Relaxed structures from a DFT study of these cases:
- an N vacancy with added 2 H near the interface of Si3N4 on the polar faces of Al0.25Ga0.75N
- an N vacancy near the interface of Si3N4 on the polar faces of Al0.25Ga0.75N

They can include metastable forms and reference structures, such as a clean host or a free molecule. Learned potentials proposed many of the starting structures, and made any amorphous part.

A periodic cell (Al20Ga55H23N145Si50, charge +1), relaxed in r2SCAN:
293
Lattice="11.4786 0 0 -0.4415 11.4701 0 -0.3003 -0.2072 23.7841" pbc="T T T"
H 7.229 10.334 0.012
N 10.187 1.197 0.475
N 0.035 6.623 0.548
N 9.169 4.402 0.684
N 6.978 1.983 0.781
N 3.826 2.713 0.829
N 0.743 3.515 0.839
N 6.081 5.028 0.762
N 2.108 8.898 0.837
N 10.546 9.678 0.815
N 4.3 11.075 0.769
N 1.621 0.417 0.944
N 3.087 5.805 0.945
N 8.289 7.37 0.914
N 5.227 8.042 0.903
N 7.45 10.424 0.994
Ga 8.729 2.498 1.238
Ga 10.125 7.855 1.325
Al 9.231 10.967 1.301
Ga 6.523 0.283 1.421
Ga 3.348 0.892 1.425
Al 0.39 1.677 1.356
Ga 5.676 3.192 1.393
Ga 10.944 4.867 1.401
Ga 7.825 5.571 1.44
Al 4.749 6.269 1.442
Ga 1.78 7.05 1.376
Al 0.822 10.188 1.406
Ga 2.569 4.095 1.451
Ga 6.97 8.634 1.531
Ga 3.884 9.331 1.487
N 8.766 2.526 3.25
N 9.201 10.946 3.222
N 0.334 1.764 3.271
N 10.943 4.853 3.313
N 10.077 7.848 3.288
N 0.834 10.083 3.32
N 6.5 0.218 3.367
N 3.466 0.964 3.374
N 5.636 3.332 3.352
N 2.551 4.065 3.403
N 7.801 5.555 3.366
N 4.798 6.338 3.369
N 1.71 7.12 3.373
N 6.921 8.623 3.443
N 3.867 9.329 3.414
Ga 1.659 0.454 3.906
Ga 10.07 1.251 3.93
Ga 6.972 2.027 3.919
Ga 9.18 4.296 3.946
Al 3.014 5.839 3.92
Ga 10.518 9.658 3.916
Ga 3.877 2.763 3.977
Ga 0.78 3.528 3.964
Al 6.061 5.067 3.965
Ga -0.059 6.618 3.988
Ga 8.304 7.352 3.966
Al 5.186 8.089 4.001
Al 2.108 8.863 3.991
Ga 7.428 10.446 3.953
Ga 4.315 11.153 4.02
N 1.655 0.477 5.885
N 10.061 1.248 5.885
N 6.952 1.981 5.893
N 3.858 2.768 5.924
N 0.738 3.567 5.926
N 9.222 4.32 5.904
N 6.068 5.062 5.855
N 2.957 5.864 5.855
N -0.07 6.578 5.947
N 8.295 7.378 5.909
N 5.148 8.148 5.884
N 2.122 8.864 5.9
N 10.496 9.668 5.871
N 7.384 10.479 5.907
N 4.329 11.147 5.974
Al 6.505 0.238 6.509
Ga 3.415 0.982 6.549
Ga 0.347 1.758 6.543
Ga 8.725 2.518 6.498
Ga 5.63 3.277 6.521
Ga 2.535 4.069 6.515
Al 10.947 4.827 6.528
Ga 7.836 5.573 6.482
Ga 4.734 6.339 6.504
Al 1.676 7.112 6.499
Ga 10.072 7.893 6.519
Ga 6.932 8.669 6.476
Al 3.851 9.387 6.508
Ga 0.788 10.164 6.531
Ga 9.174 10.938 6.521
N 6.482 0.254 8.413
N 8.714 2.53 8.446
N 10.95 4.831 8.442
N 7.781 5.573 8.427
N 1.66 7.116 8.411
N 6.881 8.667 8.422
N 3.864 9.36 8.405
N 3.372 1.026 8.517
N 0.371 1.732 8.518
N 5.581 3.312 8.485
N 2.572 4.035 8.486
N 4.777 6.343 8.473
N 10.041 7.941 8.471
N 0.788 10.212 8.512
N 9.168 10.947 8.475
Ga 9.155 4.33 9.013
Al 6.055 5.057 9.031
Ga 8.239 7.398 8.964
Al 5.165 8.123 9.005
Ga 7.377 10.455 9.042
Ga 4.262 11.167 9.049
Al 1.664 0.478 9.144
Ga 10.043 1.264 9.094
Ga 6.933 2.031 9.073
Al 3.853 2.777 9.098
Ga 0.807 3.541 9.12
Ga 2.978 5.837 9.085
Ga -0.12 6.652 9.059
Ga 2.099 8.893 9.088
Ga 10.498 9.72 9.172
N 6.085 5.039 10.935
N 8.206 7.428 10.874
N 5.136 8.129 10.896
N 10.022 1.341 11.04
N 6.99 2.029 11.043
N 3.852 2.786 11.003
N 9.156 4.345 10.961
N -0.145 6.732 11.032
N 7.375 10.483 10.991
N 4.211 11.085 10.998
N 1.614 0.467 11.061
N 0.79 3.53 11.131
N 2.919 5.881 11.059
N 2.111 8.842 11.081
N 10.48 9.798 11.21
Ga 10.938 4.894 11.496
Ga 7.829 5.66 11.475
Ga 4.76 6.325 11.546
Ga 6.899 8.687 11.511
Ga 6.405 0.239 11.562
Al 0.305 1.733 11.64
Al 8.732 2.598 11.58
Ga 5.62 3.261 11.641
Al 1.6 7.117 11.604
Al 3.864 9.312 11.58
Ga 3.398 0.984 11.713
Ga 9.875 8.026 11.677
Ga 9.063 11.088 11.748
Ga 2.586 4.074 11.783
Ga 0.86 10.148 11.824
H 0.204 1.522 13.217
H 3.463 1.039 13.271
N 6.134 0.038 13.422
N 8.892 2.9 13.398
N 6.747 8.799 13.431
N 10.824 5.106 13.455
N 8.254 5.909 13.484
N 5.139 6.218 13.455
N 5.543 3.245 13.645
N 1.479 6.985 13.617
N 3.96 8.745 13.568
N 2.938 4.451 13.692
N 8.889 -0.114 13.768
H -0.01 4.38 13.836
H 2.014 6.085 13.763
N 1.401 9.67 13.83
H 6.522 3.393 13.915
Si 9.195 4.483 13.945
H 7.327 5.9 13.922
Si 9.121 7.576 13.93
H 4.123 9.7 13.937
Si 5.455 7.789 14.049
Si 6.867 10.454 14.082
Si 4.609 4.722 14.204
H 0.496 2.583 14.331
Si -0.23 6.664 14.297
H 9.208 10.917 14.322
Si 2.386 8.354 14.383
Si 5.783 1.254 14.586
Si 8.694 1.631 14.61
N 0.585 3.348 15.016
Si 0.873 10.551 15.134
Si 2.212 3.869 15.152
N 7.202 1.686 15.326
N 1.53 0.751 15.363
N 9.25 4.334 15.61
N 8.682 7.995 15.614
N 10.666 10.588 15.579
N 10.081 1.786 15.722
N 3.403 2.705 15.67
N 5.776 7.663 15.741
N 4.683 0.407 15.772
N 6.627 10.177 15.752
N 4.747 4.825 15.936
Si 10.624 3.394 16.035
N -0.276 6.708 16.008
N 2.865 8.015 16.021
Si -0.122 0.763 16.131
Si 3.043 1.142 16.122
H 9.148 5.139 16.215
N 1.989 5.214 16.28
Si 7.149 8.605 16.259
Si 4.577 3.309 16.82
Si 9.899 7.582 16.808
Si 4.453 7.913 16.767
N 1.33 9.988 16.764
Si 5.338 10.85 16.765
H 6.461 2.078 16.915
Si 3.5 5.373 17.066
Si 0.56 5.643 17.119
Si -0.314 10.187 17.205
N 4.303 9.549 17.393
N 11.088 4.131 17.492
Si 2.565 9.145 17.485
N 5.709 2.331 17.589
H 6.841 6.024 17.683
N 2.611 1.342 17.767
N -0.118 0.308 17.873
N 10.396 8.884 17.855
N 6.9 0.091 18.032
N 3.531 3.975 18.038
N 9.418 6.419 17.95
N 4.117 6.68 17.954
N 7.181 8.742 17.98
H 2.058 0.607 18.181
H 8.762 2.084 18.471
N 0.645 6.674 18.517
Si 7.947 5.964 18.654
Si 7.426 10.34 18.733
Si 2.698 2.712 18.784
Si 10.063 3.834 18.935
Si 5.949 1.253 19.001
N 9.633 2.159 18.994
N 8.369 4.401 19.196
N 2.13 8.822 19.207
Si 10.384 0.66 19.297
Si 10.581 6.469 19.263
N 9.024 10.637 19.378
Si 10.155 9.269 19.548
Si 6.54 8.108 19.558
Si 4.316 6.258 19.69
N 5.002 -0.082 19.802
N 1.322 3.009 19.816
Si 1.642 7.241 19.846
N 3.825 2.287 19.978
N 5.454 4.88 20.017
N 10.929 4.927 19.954
N 7.523 6.841 20.098
N 4.931 7.912 20.114
N 6.42 2.45 20.236
N 2.614 5.84 20.153
N 9.929 7.738 20.199
N 6.671 9.733 20.158
Si 7.127 4.018 20.3
N 2.164 0.301 20.355
Si 1.143 4.624 20.482
N 0.005 9.864 20.506
Si 1.748 10.048 20.452
Si 3.798 0.728 20.643
Si 4.914 3.348 20.61
Si 4.811 9.726 20.65
Si 1.149 1.579 20.907
N 11.009 0.923 21.004
H -0.351 10.684 21.014
Si 8.709 7.348 21.337
H 0.209 8.221 21.413
N 0.738 7.348 21.451
N 3.167 9.86 21.532
Si 7.284 10.076 21.767
N 8.386 0.266 22.001
N 7.356 4.309 22.036
N 0.787 4.811 22.192
N 9.558 6.009 22.225
N 8.224 8.728 22.176
H 7.573 0.815 22.307
N 4.087 0.932 22.324
N 4.518 3.636 22.262
N 5.555 10.141 22.252
Si 9.815 1.246 22.377
N 1.677 2.283 22.395
N 10.112 3.023 22.379
H 5.48 6.134 22.383
Si -0.15 6.224 22.519
Si 8.962 4.389 22.695
Si 5.768 4.744 22.792
Si 4.069 10.819 22.805
Si 3.431 2.404 22.891
Si 0.374 3.332 22.9
H 1.881 8.665 23.599
H 10.192 9.444 23.575
H 7.932 7.323 23.687
H 4.953 7.89 23.666

A periodic cell (Al20Ga55H23N145Si50, charge +1), relaxed in r2SCAN:
293
Lattice="11.4786 0 0 -0.4415 11.4701 0 -0.3003 -0.2072 23.7841" pbc="T T T"
H 7.228 10.335 0.009
N 10.187 1.196 0.474
N 0.035 6.622 0.547
N 9.168 4.402 0.682
N 6.977 1.982 0.774
N 3.827 2.712 0.828
N 0.743 3.512 0.84
N 6.08 5.028 0.761
N 2.107 8.898 0.837
N 10.545 9.678 0.813
N 4.301 11.073 0.768
N 1.621 0.416 0.937
N 3.086 5.804 0.935
N 8.289 7.37 0.911
N 5.225 8.041 0.9
N 7.449 10.424 0.992
Ga 8.725 2.498 1.242
Ga 10.124 7.856 1.328
Al 9.23 10.966 1.303
Ga 6.523 0.284 1.424
Ga 3.346 0.891 1.426
Al 0.39 1.675 1.359
Ga 5.677 3.191 1.395
Ga 10.943 4.865 1.403
Ga 7.824 5.572 1.441
Al 4.746 6.269 1.442
Ga 1.781 7.049 1.379
Al 0.821 10.188 1.407
Ga 2.57 4.096 1.453
Ga 6.968 8.634 1.531
Ga 3.883 9.329 1.488
N 8.764 2.526 3.248
N 9.199 10.946 3.22
N 0.332 1.763 3.27
N 5.635 3.332 3.349
N 10.941 4.853 3.312
N 10.075 7.849 3.286
N 0.832 10.084 3.318
N 6.498 0.219 3.366
N 3.463 0.964 3.373
N 2.549 4.066 3.402
N 7.799 5.555 3.363
N 4.794 6.338 3.366
N 1.708 7.119 3.371
N 6.918 8.623 3.44
N 3.865 9.33 3.413
Ga 1.656 0.453 3.911
Ga 10.068 1.251 3.932
Ga 6.969 2.027 3.924
Ga 9.176 4.297 3.948
Al 3.012 5.839 3.926
Ga 10.516 9.658 3.918
Ga 3.875 2.763 3.979
Ga 0.778 3.528 3.966
Al 6.057 5.068 3.965
Ga -0.062 6.618 3.99
Ga 8.301 7.353 3.967
Al 5.183 8.089 4.002
Al 2.105 8.864 3.992
Ga 7.426 10.446 3.955
Ga 4.313 11.154 4.021
N 1.652 0.478 5.886
N 10.056 1.248 5.883
N 6.947 1.983 5.893
N 3.855 2.769 5.923
N 0.734 3.568 5.924
N 9.217 4.321 5.9
N 6.063 5.063 5.851
N 2.953 5.865 5.856
N -0.074 6.579 5.945
N 8.291 7.379 5.905
N 5.144 8.148 5.882
N 2.118 8.865 5.899
N 10.491 9.668 5.871
N 7.38 10.48 5.906
N 4.325 11.148 5.973
Al 6.501 0.24 6.511
Ga 0.341 1.759 6.544
Ga 8.721 2.521 6.501
Ga 5.626 3.281 6.527
Ga 2.531 4.069 6.516
Al 10.942 4.828 6.53
Ga 7.831 5.574 6.483
Ga 4.732 6.34 6.507
Al 1.67 7.112 6.502
Ga 10.067 7.893 6.522
Ga 6.928 8.67 6.478
Al 3.847 9.388 6.509
Ga 0.783 10.164 6.534
Ga 9.169 10.939 6.524
Ga 3.411 0.984 6.551
N 6.476 0.257 8.412
N 8.708 2.533 8.443
N 10.943 4.833 8.441
N 7.774 5.575 8.419
N 1.652 7.118 8.412
N 6.875 8.67 8.418
N 3.859 9.363 8.404
N 3.366 1.028 8.517
N 0.364 1.732 8.516
N 5.577 3.317 8.487
N 2.567 4.034 8.482
N 4.772 6.345 8.472
N 10.034 7.941 8.469
N 0.78 10.213 8.514
N 9.162 10.949 8.476
Ga 9.143 4.336 9.023
Al 6.057 5.063 9.044
Ga 8.231 7.394 8.973
Al 5.16 8.125 9.004
Ga 7.37 10.456 9.043
Ga 4.258 11.17 9.05
Al 1.657 0.48 9.143
Ga 10.035 1.269 9.097
Ga 6.929 2.035 9.076
Al 3.849 2.78 9.1
Ga 0.799 3.542 9.117
Ga 2.972 5.836 9.08
Ga -0.131 6.654 9.064
Ga 2.094 8.894 9.085
Ga 10.488 9.717 9.176
N 6.081 5.048 10.942
N 8.193 7.435 10.867
N 5.127 8.133 10.893
N 10.015 1.345 11.043
N 6.984 2.035 11.043
N 3.847 2.787 11.005
N 9.143 4.348 10.955
N 2.906 5.877 11.049
N -0.153 6.732 11.037
N 7.365 10.49 10.99
N 4.206 11.09 10.998
N 1.608 0.469 11.059
N 0.785 3.527 11.123
N 2.107 8.845 11.081
N 10.468 9.797 11.211
Ga 10.921 4.888 11.487
Ga 4.747 6.327 11.539
Ga 6.895 8.688 11.505
Ga 6.401 0.248 11.56
Al 0.298 1.735 11.637
Al 8.727 2.612 11.587
Ga 5.618 3.274 11.639
Ga 7.819 5.681 11.566
Al 1.595 7.115 11.585
Al 3.862 9.318 11.574
Ga 3.393 0.987 11.712
Ga 9.851 8.026 11.703
Ga 9.055 11.091 11.744
Ga 2.576 4.073 11.776
Ga 0.845 10.15 11.807
H 0.21 1.527 13.219
H 3.452 1.037 13.271
N 6.137 0.053 13.424
N 8.886 2.922 13.405
N 8.293 5.915 13.437
N 5.054 6.233 13.446
N 6.75 8.805 13.429
N 10.891 5.056 13.454
N 1.492 6.989 13.613
N 3.976 8.765 13.565
N 5.542 3.242 13.652
N 2.928 4.439 13.695
N 8.884 -0.102 13.765
H 0.056 4.334 13.81
H 2.029 6.086 13.753
N 1.391 9.666 13.834
H 6.521 3.428 13.901
Si 9.162 4.539 13.918
Si 9.046 7.457 13.901
H 4.148 9.721 13.928
Si 5.473 7.769 14.034
Si 6.866 10.458 14.075
Si 4.608 4.731 14.195
Si -0.237 6.634 14.195
H 0.511 2.56 14.347
H 9.202 10.927 14.316
Si 2.41 8.371 14.355
Si 5.79 1.282 14.576
Si 8.689 1.65 14.6
N 0.609 3.306 15.053
Si 0.865 10.546 15.137
Si 2.225 3.85 15.152
N 7.205 1.695 15.338
N 1.539 0.739 15.376
N 9.333 4.405 15.584
N 8.679 7.97 15.613
N 10.66 10.598 15.59
N 10.072 1.794 15.729
N 3.416 2.697 15.675
N 5.764 7.66 15.735
N 6.632 10.173 15.748
N 4.692 0.41 15.77
N 4.74 4.825 15.935
Si 10.63 3.395 16.018
N -0.154 6.813 16.038
N 2.837 8.009 16.018
Si -0.12 0.778 16.129
Si 3.057 1.134 16.123
H 9.076 5.123 16.244
H 0.643 7.463 16.159
Si 7.142 8.593 16.244
N 1.982 5.195 16.299
Si 4.589 3.308 16.818
Si 9.845 7.628 16.838
Si 4.441 7.908 16.754
N 1.31 9.96 16.77
Si 5.347 10.854 16.751
H 6.468 2.073 16.909
Si 3.508 5.364 17.068
Si 0.581 5.546 17.196
Si -0.324 10.21 17.215
N 4.3 9.549 17.378
N 11.079 4.108 17.505
Si 2.572 9.156 17.495
N 5.72 2.331 17.59
H 6.858 6.019 17.663
N 2.62 1.332 17.77
N -0.117 0.324 17.882
N 9.438 6.411 17.938
N 10.398 8.896 17.869
N 6.903 0.088 18.03
N 3.54 3.969 18.041
N 4.107 6.682 17.952
N 7.189 8.736 17.973
H 2.05 0.606 18.177
H 8.766 2.078 18.466
N 0.657 6.662 18.519
Si 7.953 5.963 18.645
Si 7.429 10.337 18.727
Si 2.708 2.704 18.784
Si 5.955 1.252 18.998
N 9.622 2.154 19.012
Si 10.055 3.822 18.959
N 8.374 4.404 19.195
N 2.127 8.819 19.213
Si 10.384 0.661 19.31
Si 10.589 6.467 19.27
N 9.026 10.636 19.383
Si 6.543 8.108 19.551
Si 10.155 9.274 19.569
Si 4.322 6.256 19.688
N 5.006 -0.086 19.8
N 1.329 3.006 19.815
Si 1.653 7.238 19.861
N 3.832 2.282 19.98
N 5.459 4.878 20.012
N 10.938 4.923 19.953
N 7.531 6.841 20.085
N 4.935 7.909 20.11
N 6.426 2.45 20.235
N 2.62 5.835 20.159
N 9.933 7.734 20.196
N 6.675 9.729 20.153
Si 7.128 4.018 20.3
N 2.168 0.298 20.358
Si 1.154 4.617 20.494
N 0.007 9.863 20.524
Si 1.751 10.047 20.462
Si 3.803 0.724 20.645
Si 4.919 3.345 20.61
Si 4.817 9.726 20.649
Si 1.154 1.576 20.91
N 11.013 0.921 21.008
H -0.345 10.689 21.026
Si 8.712 7.342 21.336
H 0.215 8.218 21.417
N 0.74 7.343 21.451
N 3.171 9.857 21.533
Si 7.287 10.076 21.764
N 8.388 0.263 22.001
N 7.358 4.311 22.034
N 0.788 4.808 22.196
N 9.561 6.005 22.22
N 8.229 8.727 22.166
N 5.56 10.139 22.248
H 7.576 0.809 22.316
N 4.091 0.93 22.324
N 4.52 3.635 22.26
Si 9.815 1.244 22.386
N 1.68 2.283 22.393
N 10.113 3.021 22.376
H 5.48 6.132 22.378
Si -0.149 6.221 22.526
Si 8.962 4.387 22.697
Si 5.769 4.744 22.794
Si 4.074 10.818 22.808
Si 3.436 2.402 22.893
Si 0.376 3.328 22.904
H 1.882 8.665 23.599
H 10.192 9.445 23.573
H 7.931 7.322 23.684
H 4.951 7.889 23.663

A periodic cell (Al20Ga55H23N145Si50, charge +1), relaxed in r2SCAN:
293
Lattice="11.4786 0 0 -0.4415 11.4701 0 -0.3003 -0.2072 23.7841" pbc="T T T"
H 7.221 10.335 0.013
N 10.186 1.196 0.475
N 0.034 6.623 0.551
N 9.169 4.403 0.685
N 6.976 1.982 0.778
N 3.826 2.712 0.83
N 0.743 3.512 0.843
N 6.081 5.029 0.766
N 2.106 8.897 0.838
N 10.543 9.678 0.815
N 4.3 11.072 0.77
N 1.619 0.415 0.937
N 3.085 5.804 0.94
N 8.287 7.37 0.914
N 5.224 8.041 0.904
N 7.447 10.423 0.994
Ga 8.724 2.498 1.243
Ga 10.122 7.856 1.33
Al 9.227 10.965 1.305
Ga 6.522 0.283 1.427
Ga 3.344 0.89 1.426
Al 0.389 1.675 1.36
Ga 5.676 3.191 1.397
Ga 10.943 4.865 1.406
Ga 7.824 5.572 1.445
Al 4.745 6.269 1.446
Ga 1.779 7.049 1.382
Al 0.818 10.187 1.407
Ga 2.569 4.095 1.455
Ga 6.966 8.633 1.535
Ga 3.881 9.329 1.491
N 8.761 2.525 3.25
N 9.195 10.944 3.223
N 0.328 1.761 3.271
N 10.938 4.851 3.315
N 10.07 7.847 3.29
N 0.827 10.082 3.318
N 6.495 0.217 3.369
N 3.458 0.962 3.373
N 5.631 3.331 3.351
N 2.546 4.064 3.403
N 7.796 5.554 3.367
N 4.791 6.337 3.369
N 1.703 7.117 3.372
N 6.914 8.621 3.445
N 3.861 9.327 3.416
Ga 1.652 0.45 3.912
Ga 10.065 1.249 3.932
Ga 6.966 2.026 3.924
Al 3.007 5.837 3.925
Ga 10.512 9.655 3.921
Ga 3.871 2.761 3.98
Ga 0.774 3.526 3.967
Ga 9.173 4.295 3.951
Al 6.054 5.066 3.967
Ga -0.066 6.616 3.993
Ga 8.298 7.351 3.972
Al 5.179 8.087 4.007
Al 2.099 8.862 3.993
Ga 7.422 10.444 3.959
Ga 4.308 11.152 4.021
N 1.645 0.472 5.886
N 10.051 1.244 5.884
N 6.942 1.98 5.893
N 3.849 2.766 5.923
N 0.728 3.564 5.924
N 9.211 4.318 5.903
N 6.058 5.06 5.853
N 2.945 5.862 5.854
N -0.082 6.575 5.947
N 8.285 7.377 5.912
N 5.137 8.145 5.889
N 2.109 8.862 5.898
N 10.486 9.663 5.874
N 7.375 10.476 5.914
N 4.317 11.145 5.972
Al 6.492 0.238 6.507
Ga 0.337 1.755 6.545
Ga 8.716 2.516 6.5
Ga 5.62 3.278 6.525
Ga 2.525 4.066 6.517
Al 10.936 4.823 6.532
Ga 7.825 5.57 6.487
Ga 4.722 6.332 6.507
Al 1.663 7.108 6.502
Ga 10.062 7.889 6.528
Ga 6.922 8.665 6.485
Al 3.835 9.386 6.507
Ga 0.777 10.159 6.54
Ga 9.168 10.935 6.524
Ga 3.404 0.981 6.551
N 6.463 0.257 8.408
N 8.702 2.526 8.443
N 10.936 4.825 8.441
N 7.766 5.572 8.426
N 1.642 7.112 8.406
N 6.865 8.664 8.435
N 3.84 9.359 8.4
N 3.357 1.024 8.516
N 0.359 1.726 8.515
N 5.57 3.313 8.485
N 2.559 4.03 8.48
N 4.759 6.335 8.471
N 10.026 7.935 8.479
N 0.77 10.207 8.519
N 9.162 10.943 8.479
Ga 9.138 4.329 9.024
Al 6.046 5.057 9.045
Ga 8.229 7.384 8.98
Al 5.133 8.115 8.985
Ga 7.365 10.467 9.022
Ga 4.243 11.164 9.047
Al 1.65 0.473 9.149
Ga 10.033 1.265 9.095
Ga 6.922 2.034 9.07
Al 3.841 2.777 9.099
Ga 0.796 3.535 9.12
Ga 2.953 5.833 9.091
Ga -0.131 6.644 9.069
Ga 2.076 8.88 9.101
Ga 10.485 9.709 9.188
N 6.071 5.041 10.946
N 8.179 7.437 10.893
N 5.091 8.122 10.877
N 10.011 1.335 11.042
N 6.978 2.031 11.037
N 3.842 2.785 10.998
N 9.13 4.338 10.956
N -0.167 6.715 11.032
N 7.354 10.503 10.977
N 4.193 11.082 10.997
N 1.602 0.463 11.062
N 0.782 3.517 11.118
N 2.888 5.875 11.051
N 2.085 8.829 11.083
N 10.463 9.78 11.239
Ga 6.842 8.707 11.377
Ga 6.381 0.253 11.548
Ga 10.917 4.873 11.482
Ga 4.719 6.307 11.535
Al 0.296 1.73 11.639
Al 8.721 2.601 11.583
Ga 5.606 3.262 11.633
Ga 7.808 5.667 11.576
Al 3.827 9.311 11.566
Ga 3.382 0.992 11.715
Al 1.575 7.099 11.677
Ga 9.867 7.995 11.696
Ga 9.056 11.082 11.736
Ga 2.569 4.078 11.794
Ga 0.858 10.148 11.847
H 0.201 1.527 13.222
H 3.467 1.061 13.272
N 6.109 0.091 13.418
N 8.885 2.899 13.403
N 10.898 5.024 13.441
N 8.301 5.875 13.44
N 5.069 6.2 13.437
N 6.676 8.867 13.376
H 7.64 8.474 13.492
N 1.383 7.111 13.586
N 3.967 8.742 13.556
N 5.574 3.204 13.669
N 2.978 4.343 13.678
N 8.889 -0.104 13.769
H 0.073 4.304 13.772
N 1.491 9.789 13.818
H 6.557 3.408 13.887
Si 9.184 4.508 13.914
H 4.115 9.692 13.939
Si 9.17 7.329 13.963
Si 5.395 7.731 14.045
Si 6.848 10.581 14.117
Si 4.609 4.694 14.195
Si -0.135 6.592 14.183
Si 2.348 8.348 14.323
H 9.201 10.917 14.326
H 0.526 2.562 14.362
Si 5.767 1.338 14.571
Si 8.702 1.656 14.615
N 0.623 3.312 15.063
Si 2.24 3.864 15.138
Si 0.896 10.589 15.13
N 7.213 1.653 15.339
N 1.539 0.778 15.399
N 9.336 4.388 15.584
N 8.679 7.942 15.625
N 10.678 10.609 15.576
N 10.081 1.8 15.736
N 3.432 2.708 15.7
N 5.763 7.668 15.723
N 4.697 0.427 15.776
N 6.635 10.166 15.751
N 4.756 4.827 15.935
Si 10.647 3.4 16.025
N -0.137 6.812 16.04
N 2.832 8.021 16.008
Si -0.112 0.787 16.136
Si 3.063 1.15 16.141
H 9.071 5.114 16.231
H 0.664 7.455 16.163
N 1.994 5.194 16.304
Si 7.146 8.584 16.26
Si 4.43 7.914 16.746
Si 4.602 3.317 16.834
Si 9.865 7.619 16.845
N 1.322 9.983 16.763
Si 5.343 10.864 16.756
H 6.479 2.07 16.917
Si 3.517 5.368 17.064
Si 0.595 5.55 17.196
Si -0.314 10.211 17.201
N 4.306 9.553 17.374
N 11.088 4.115 17.511
Si 2.573 9.162 17.483
N 5.738 2.339 17.6
H 6.87 6.022 17.664
N 2.63 1.338 17.788
N -0.116 0.321 17.883
N 9.449 6.409 17.946
N 4.119 6.687 17.948
N 10.408 8.899 17.863
N 6.908 0.088 18.032
N 7.188 8.737 17.977
N 3.556 3.982 18.056
H 2.048 0.618 18.19
H 8.776 2.082 18.46
N 0.664 6.663 18.525
Si 7.962 5.964 18.649
Si 7.432 10.339 18.733
Si 2.718 2.715 18.792
Si 5.964 1.256 19.006
N 9.629 2.156 19.012
Si 10.062 3.825 18.962
N 8.38 4.405 19.2
N 2.131 8.825 19.208
Si 10.389 0.661 19.31
Si 10.598 6.467 19.277
N 9.03 10.635 19.382
Si 6.545 8.108 19.558
Si 10.164 9.277 19.564
Si 4.326 6.257 19.686
N 5.013 -0.081 19.804
N 1.336 3.013 19.82
Si 1.66 7.244 19.861
N 3.838 2.289 19.99
N 5.467 4.882 20.018
N 10.943 4.924 19.961
N 7.537 6.843 20.088
N 4.938 7.91 20.113
N 6.432 2.452 20.244
N 2.628 5.842 20.163
N 9.938 7.739 20.195
N 6.679 9.731 20.156
Si 7.133 4.023 20.305
N 2.172 0.303 20.362
Si 1.16 4.622 20.499
N 0.012 9.866 20.522
Si 1.756 10.052 20.458
Si 3.808 0.728 20.647
Si 4.926 3.35 20.618
Si 4.819 9.728 20.651
Si 1.158 1.58 20.912
N 11.017 0.924 21.009
H -0.341 10.69 21.027
Si 8.718 7.347 21.338
H 0.219 8.222 21.419
N 0.744 7.346 21.453
N 3.175 9.86 21.532
Si 7.29 10.077 21.768
N 8.39 0.266 21.999
N 7.362 4.316 22.039
N 0.794 4.812 22.201
N 9.565 6.008 22.222
N 8.232 8.729 22.17
H 7.577 0.814 22.305
N 4.094 0.931 22.327
N 4.524 3.639 22.266
N 5.562 10.14 22.251
Si 9.817 1.247 22.386
N 1.683 2.285 22.397
N 10.116 3.024 22.379
H 5.49 6.137 22.385
Si -0.145 6.224 22.529
Si 8.966 4.39 22.701
Si 5.773 4.748 22.799
Si 4.075 10.819 22.81
Si 3.438 2.404 22.895
Si 0.378 3.33 22.906
H 1.881 8.664 23.601
H 10.188 9.443 23.575
H 7.928 7.321 23.687
H 4.949 7.889 23.667
